Crystal & Theory & log10 of the forward rate coefficient in s⁻¹ at 200 °C & log10 of the forward rate coefficient in s⁻¹ at 300 °C & log10 of the forward rate coefficient in s⁻¹ at 400 °C & lg(k$_{rev}$/s⁻¹) at 300 °C, site-normalised, unit coverages & log10 γ at 300 °C, γ = reaction probability per gas-surface collision \\
\hline
CHCCHCHCHO* dissociation to CHCCHCHCO* + H* at the (110) surface of molybdenum & harmonic transition-state theory on RPBE//rev-vdW-DF2 & 11.2 & 11.6 & 11.8 & 5.4 & 0.0 \\